{"compound": "MnB2SiO6", "space_group": "R-3", "method": "r2SCAN", "average volume per atom [Å^3/atom]": 9}
{"compound": "PdMoTiTa", "space_group": "P4mm", "method": "optB88-vdW", "average volume per atom [Å^3/atom]": 16}